Simulation summary

formula & space group & case & functional & electron affinity χ [eV] \\
\hline
ordered Ge$_{0.5}$Si$_{0.5}$O$_{2}$ & P$\bar{4}$2$_{1}$m, no. 113 & (100) facet, 4.3 Å film & DFT-PBEsol & 5.49 \\